Computed values

Q: What does HSE06 give for Au hopping between interstitial positions in cubic yttrium sesquioxide (path: the lowest for long-range travel, charge +1) (remark: not checked against measurements)?
A: The lowest principal value of the migration dipole tensor, P$_{saddle}$ − ⟨P$_{ground}$⟩ with the ground state averaged over its orientations (positive when it dilates the lattice) is -5.7 eV, the intermediate principal value of the saddle-point elastic dipole tensor relative to the orientation-averaged ground state (positive = expansive) is -0.2 eV and the largest principal value of the saddle-point elastic dipole tensor relative to the orientationally averaged ground-state dipole tensor (positive for lattice expansion) is 1.0 eV.

Q: What does r2SCAN give for Zn hopping between interstitial positions in cubic calcium difluoride (path: the lowest for long-range travel, charge 0) (remark: an unconfirmed saddle; not checked against measurements)?
A: The lowest principal value of the migration dipole tensor, P$_{saddle}$ − ⟨P$_{ground}$⟩ with the ground state averaged over its orientations (positive when it dilates the lattice) is -4.1 eV, the intermediate principal value of the saddle-point elastic dipole tensor relative to the orientation-averaged ground state (positive = expansive) is 2.2 eV and the largest principal value of the saddle-point elastic dipole tensor relative to the orientationally averaged ground-state dipole tensor (positive for lattice expansion) is 3.7 eV.

Task: estimate the r2SCAN result for Al hopping between interstitial positions in alpha-quartz germanium(IV) oxide in #152 (path: the lowest for long-range travel along one line, charge +3) (remark: a rival form or path lies close; not checked against measurements).
Answer: lowest principal value of the migration dipole tensor, P$_{saddle}$ − ⟨P$_{ground}$⟩ with the ground state averaged over its orientations (positive when it dilates the lattice) -4.4 eV, intermediate principal value of the saddle-point elastic dipole tensor relative to the orientation-averaged ground state (positive = expansive) 0.5 eV and largest principal value of the saddle-point elastic dipole tensor relative to the orientationally averaged ground-state dipole tensor (positive for lattice expansion) 1.4 eV

Q: What does HSE06 give for migration of the Cl$_{O}$–V$_{O}$ pair in theta-aluminum(III) oxide in #12 (path: the lowest for long-range travel along one line, charge +1) (remark: a rival form or path lies close; not checked against measurements)?
A: The lowest principal value of the migration dipole tensor, P$_{saddle}$ − ⟨P$_{ground}$⟩ with the ground state averaged over its orientations (positive when it dilates the lattice) is -9.6 eV, the intermediate principal value of the saddle-point elastic dipole tensor relative to the orientation-averaged ground state (positive = expansive) is 8.1 eV and the largest principal value of the saddle-point elastic dipole tensor relative to the orientationally averaged ground-state dipole tensor (positive for lattice expansion) is 13.4 eV.

Task: estimate the RPBE result for migration of the Pd$_{Ta}$–V$_{Ta}$ pair in theta-tantalum(III) nitride in #187 (path: the lowest for long-range travel within one plane) (remark: a rival form or path lies close; not checked against measurements).
Answer: lowest principal value of the migration dipole tensor, P$_{saddle}$ − ⟨P$_{ground}$⟩ with the ground state averaged over its orientations (positive when it dilates the lattice) 2.5 eV, intermediate principal value of the saddle-point elastic dipole tensor relative to the orientation-averaged ground state (positive = expansive) 3.2 eV and largest principal value of the saddle-point elastic dipole tensor relative to the orientationally averaged ground-state dipole tensor (positive for lattice expansion) 13.9 eV

Q: What does HSE06 give for Pt hopping between interstitial positions in disilicon dinitride oxide in #36 (path: the lowest for long-range travel along one line, charge 0) (remark: a rival form or path lies close; not checked against measurements)?
A: The lowest principal value of the migration dipole tensor, P$_{saddle}$ − ⟨P$_{ground}$⟩ with the ground state averaged over its orientations (positive when it dilates the lattice) is -0.5 eV, the intermediate principal value of the saddle-point elastic dipole tensor relative to the orientation-averaged ground state (positive = expansive) is 0.7 eV and the largest principal value of the saddle-point elastic dipole tensor relative to the orientationally averaged ground-state dipole tensor (positive for lattice expansion) is 3.7 eV.

Task: estimate the PBEsol result for N hopping between interstitial positions in wurtzite beryllium monoxide in #186 (path: the lowest for long-range travel, charge -3) (remark: not checked against measurements).
Answer: lowest principal value of the migration dipole tensor, P$_{saddle}$ − ⟨P$_{ground}$⟩ with the ground state averaged over its orientations (positive when it dilates the lattice) -1.8 eV, intermediate principal value of the saddle-point elastic dipole tensor relative to the orientation-averaged ground state (positive = expansive) 4.7 eV and largest principal value of the saddle-point elastic dipole tensor relative to the orientationally averaged ground-state dipole tensor (positive for lattice expansion) 11.5 eV

Task: estimate the PBEsol result for Ag hopping between interstitial positions in anatase (titanium(IV) oxide) (path: the lowest for long-range travel, charge +2) (remark: the supercell may bias an open shell's anisotropy; not checked against measurements).
Answer: lowest principal value of the migration dipole tensor, P$_{saddle}$ − ⟨P$_{ground}$⟩ with the ground state averaged over its orientations (positive when it dilates the lattice) -5.3 eV, intermediate principal value of the saddle-point elastic dipole tensor relative to the orientation-averaged ground state (positive = expansive) 5.7 eV and largest principal value of the saddle-point elastic dipole tensor relative to the orientationally averaged ground-state dipole tensor (positive for lattice expansion) 11.7 eV

Task: estimate the PBEsol result for Pt hopping between interstitial positions in c-boron nitride (path: the lowest for long-range travel, charge 0) (remark: not checked against measurements).
Answer: lowest principal value of the migration dipole tensor, P$_{saddle}$ − ⟨P$_{ground}$⟩ with the ground state averaged over its orientations (positive when it dilates the lattice) -6.9 eV, intermediate principal value of the saddle-point elastic dipole tensor relative to the orientation-averaged ground state (positive = expansive) -3.6 eV and largest principal value of the saddle-point elastic dipole tensor relative to the orientationally averaged ground-state dipole tensor (positive for lattice expansion) 2.0 eV

Task: estimate the PBEsol result for Cu hopping between interstitial positions in cadmium(II) telluride (path: the lowest for long-range travel, charge +1) (remark: a rival form or path lies close; not checked against measurements).
Answer: lowest principal value of the migration dipole tensor, P$_{saddle}$ − ⟨P$_{ground}$⟩ with the ground state averaged over its orientations (positive when it dilates the lattice) -2.1 eV, intermediate principal value of the saddle-point elastic dipole tensor relative to the orientation-averaged ground state (positive = expansive) -1.9 eV and largest principal value of the saddle-point elastic dipole tensor relative to the orientationally averaged ground-state dipole tensor (positive for lattice expansion) 0.9 eV

Q: What does PBEsol give for migration of the As$_{P}$–V$_{P}$ pair in gallium monophosphide (path: the lowest for long-range travel, charge -1) (remark: a rival form or path lies close; not checked against measurements)?
A: The lowest principal value of the migration dipole tensor, P$_{saddle}$ − ⟨P$_{ground}$⟩ with the ground state averaged over its orientations (positive when it dilates the lattice) is -5.9 eV, the intermediate principal value of the saddle-point elastic dipole tensor relative to the orientation-averaged ground state (positive = expansive) is 3.3 eV and the largest principal value of the saddle-point elastic dipole tensor relative to the orientationally averaged ground-state dipole tensor (positive for lattice expansion) is 13.2 eV.

Task: estimate the r2SCAN result for migration of the S$_{C}$–V$_{C}$ pair in cubic diamond (carbon) (path: the lowest for long-range travel, charge 0) (remark: this method missed its lab check).
Answer: lowest principal value of the migration dipole tensor, P$_{saddle}$ − ⟨P$_{ground}$⟩ with the ground state averaged over its orientations (positive when it dilates the lattice) -24.3 eV, intermediate principal value of the saddle-point elastic dipole tensor relative to the orientation-averaged ground state (positive = expansive) 25.0 eV and largest principal value of the saddle-point elastic dipole tensor relative to the orientationally averaged ground-state dipole tensor (positive for lattice expansion) 42.9 eV

Task: estimate the PBEsol result for C migration by the interstitial mechanism in cubic BAs in F-43m (path: the lowest for long-range travel, charge -2) (remark: an unconfirmed saddle; not checked against measurements).
Answer: lowest principal value of the migration dipole tensor, P$_{saddle}$ − ⟨P$_{ground}$⟩ with the ground state averaged over its orientations (positive when it dilates the lattice) -10.6 eV, intermediate principal value of the saddle-point elastic dipole tensor relative to the orientation-averaged ground state (positive = expansive) 0.5 eV and largest principal value of the saddle-point elastic dipole tensor relative to the orientationally averaged ground-state dipole tensor (positive for lattice expansion) 10.6 eV

Q: What does HSE06 give for Cl migration by the vacancy mechanism in ZrSiO4 in I41/amd (path: the lowest for long-range travel, on O's site, paired with a vacancy of O, charge +1) (remark: not checked against measurements)?
A: The lowest principal value of the migration dipole tensor, P$_{saddle}$ − ⟨P$_{ground}$⟩ with the ground state averaged over its orientations (positive when it dilates the lattice) is -11.2 eV, the intermediate principal value of the saddle-point elastic dipole tensor relative to the orientation-averaged ground state (positive = expansive) is -3.7 eV and the largest principal value of the saddle-point elastic dipole tensor relative to the orientationally averaged ground-state dipole tensor (positive for lattice expansion) is 13.8 eV.

Task: estimate the HSE06 result for vanadium hopping between interstitial positions in gallium monoarsenide (path: the lowest for long-range travel, charge +2) (remark: the same calculation in r2SCAN missed its lab check).
Answer: lowest principal value of the migration dipole tensor, P$_{saddle}$ − ⟨P$_{ground}$⟩ with the ground state averaged over its orientations (positive when it dilates the lattice) 2.1 eV, intermediate principal value of the saddle-point elastic dipole tensor relative to the orientation-averaged ground state (positive = expansive) 5.6 eV and largest principal value of the saddle-point elastic dipole tensor relative to the orientationally averaged ground-state dipole tensor (positive for lattice expansion) 6.5 eV

Q: What does PBEsol give for Pd hopping between interstitial positions in 3C-carborundum in #216 (path: the lowest for long-range travel, charge +1) (remark: not checked against measurements)?
A: The lowest principal value of the migration dipole tensor, P$_{saddle}$ − ⟨P$_{ground}$⟩ with the ground state averaged over its orientations (positive when it dilates the lattice) is -6.9 eV, the intermediate principal value of the saddle-point elastic dipole tensor relative to the orientation-averaged ground state (positive = expansive) is -4.2 eV and the largest principal value of the saddle-point elastic dipole tensor relative to the orientationally averaged ground-state dipole tensor (positive for lattice expansion) is 11.2 eV.